A (001) film of YCoAl2 (about 14 Å thick, with Ga for the outermost Al) was studied in HISS, where its DOS within ~0.2 eV of EF equals 0.410 states/eV per atom. Within DFT (PBEsol), NbW (space group Cmmm, No. 65) is found to have a DOS within ~0.2 eV of EF of 0.616 states/eV per atom and an average Fermi velocity of 7.589 10⁵ m/s. Within DFT (LDA), a (1 0 0) slab of SrRh2Al2 (space group P4/nmm, No. 129) (4.3 Å film) is found to have a DOS within ~0.2 eV of EF of 0.712 states/eV per atom. IrPt (space group I41/amd) was studied in optPBE-vdW, where its DOS within ~0.2 eV of EF equals 1.197 states/eV per atom and its average Fermi velocity equals 4.341 10⁵ m/s. Within DFT (PBEsol), a (11-20) slab of YGa3Al2 (space group P-3m1, No. 164) (9.0 Å film) (remark: doubtful) is found to have a DOS within ~0.2 eV of EF of 0.672 states/eV per atom. A thin film exposing the (010) face of La5FeAg2 (about 12 Å thick (on the ordered crystal's own axes), with Ce for the outermost La) was studied in hybrid DFT (HSE06), where its DOS within ~0.2 eV of EF equals 0.789 states/eV per atom. A (1 1 0) slab of Zr2Ni2GeSb (space group I-42d, No. 122) (6.3 Å film) was studied in DFT (r2SCAN), where its DOS within ~0.2 eV of EF equals 0.369 states/eV per atom. The (001) surface of La2PdAs (space group Cmcm) (8.7 Å film) was studied in hybrid DFT (HSE06), where its DOS within ~0.2 eV of EF equals 0.671 states/eV per atom. Within optB88-vdW, a (1 0 0) slab of YZnSn2 (space group P4/nmm, No. 129) (8.6 Å film) is found to have a DOS within ~0.2 eV of EF of 0.458 states/eV per atom. The (110) surface of YScInAl (space group F-43m) (7.5 Å film) was studied in rev-vdW-DF2, where its DOS within ~0.2 eV of EF equals 1.166 states/eV per atom. Within hybrid DFT (HSE06), a (0 1 0) slab of Mg8Au3Sn2 (space group Cmmm, No. 65) (6.8 Å film) is found to have a DOS within ~0.2 eV of EF of 0.322 states/eV per atom. Within hybrid DFT (HSE06), a thin film exposing the (001) face of Au4Ag3In2 (about 8 Å thick (on the ordered crystal's own axes)) (remark: doubtful) is found to have a DOS within ~0.2 eV of EF of 0.346 states/eV per atom. A (10-10) slab of ZrPd4Al3 (space group R-3m, No. 166) (5.0 Å film) was studied in DFT (r2SCAN), where its DOS within ~0.2 eV of EF equals 0.402 states/eV per atom. Ti2PBi (space group P63/mmc, No. 194) was studied in r²SCAN+SOC, where its DOS within ~0.2 eV of EF equals 0.400 states/eV per atom. Within rev-vdW-DF2, a nanosheet of Hf2TaTe6 (space group C2/m, No. 12) (2 layers) is found to have a DOS within ~0.2 eV of EF of 0.459 states/eV per atom. Within DFT (r2SCAN), a (0 0 1) slab of ScRu4Sn6 (space group I-42m, No. 121) (9.8 Å film) is found to have a DOS within ~0.2 eV of EF of 0.633 states/eV per atom. A thin film exposing the (110) face of InGaBi2 (about 13 Å thick (on the ordered crystal's own axes)) was studied in WC (remark: doubtful), where its DOS within ~0.2 eV of EF equals 0.409 states/eV per atom. Within r²SCAN+D3(BJ)-ATM, a (0 1 0) slab of Zr5C4N (space group Immm, No. 71) (9.3 Å film) is found to have a DOS within ~0.2 eV of EF of 0.213 states/eV per atom. Within DFT (PBEsol), AuAg4In (space group Cmmm, No. 65) is found to have a DOS within ~0.2 eV of EF of 0.287 states/eV per atom. Within hybrid DFT (HSE06), the (100) surface of BaAuIn3 (space group I4mm) (9.5 Å film) is found to have a DOS within ~0.2 eV of EF of 0.460 states/eV per atom. A (11-20) slab of TaNbInC (space group P-6m2, No. 187) (4.7 Å film) was studied in SG4, where its DOS within ~0.2 eV of EF equals 0.509 states/eV per atom. The (11-20) surface of IrCo2NiGa4 (space group R-3m) (8.2 Å film) was studied in HISS, where its DOS within ~0.2 eV of EF equals 0.239 states/eV per atom, its spin polarisation in the vicinity of the Fermi level equals -3.55 % and its maximum local spin moment equals 1.866 μB. Within DFT (r2SCAN), a (11-20) slab of SrAuP (space group P-6m2, No. 187) (6.4 Å film) is found to have a DOS within ~0.2 eV of EF of 0.124 states/eV per atom. Within hybrid DFT (HSE06), a (0 1 0) slab of Ti3MoC4 (space group C2/m, No. 12) (4.6 Å film) is found to have a DOS within ~0.2 eV of EF of 0.312 states/eV per atom. The (11-20) surface of Ni5Cu (space group P-6m2) (6.1 Å film) was studied in DFT (PBEsol), where its DOS within ~0.2 eV of EF equals 1.625 states/eV per atom, its spin polarisation in the vicinity of the Fermi level equals -74.48 % and its maximum local spin moment equals 0.768 μB. A (10-10) slab of Zr3CuAl3Si2 (space group P-62m, No. 189) (11.6 Å film) was studied in DFT (PBEsol), where its DOS within ~0.2 eV of EF equals 0.542 states/eV per atom. Within optB88-vdW, a (10-10) slab of ScPd2Ga (space group P63/mmc, No. 194) (11.1 Å film) is found to have a DOS within ~0.2 eV of EF of 0.665 states/eV per atom. Within DFT (PBEsol), a (0 1 0) slab of BaPtAuBiSb (space group P21/m, No. 11) (7.2 Å film) (remark: doubtful) is found to have a DOS within ~0.2 eV of EF of 0.642 states/eV per atom. A (0 1 0) slab of Cu2Ni3Sn2 (space group Cm, No. 8) (3.9 Å film) was studied in DFT (LDA), where its DOS within ~0.2 eV of EF equals 0.892 states/eV per atom. Within DFT (PBEsol), HfPdSi (space group P-62m) is found to have a DOS within ~0.2 eV of EF of 0.389 states/eV per atom, a G_Hill of 85.30 GPa, a Hill Young's modulus EH of 221.2 GPa, a stiffness matrix element C11 of 275.9 GPa, a stiffness matrix element C12 of 125.3 GPa and a stiffness matrix element C13 of 141.9 GPa. Within DFT (PBEsol), FeCoPt2 (space group I4/mmm, No. 139) is found to have a DOS within ~0.2 eV of EF of 0.696 states/eV per atom, an average Fermi velocity of 3.896 10⁵ m/s, a spin polarisation in the vicinity of the Fermi level of -42.20 %, a G_Hill of 118.4 GPa, a Hill Young's modulus EH of 305.6 GPa and a stiffness matrix element C11 of 352.9 GPa. Within DFT (PBEsol), a thin film exposing the (110) face of PtCuAl (about 8 Å thick, with Co for the outermost Cu) is found to have a DOS within ~0.2 eV of EF of 0.868 states/eV per atom, a spin polarisation in the vicinity of the Fermi level of -49.74 % and a maximum local spin moment of 1.672 μB.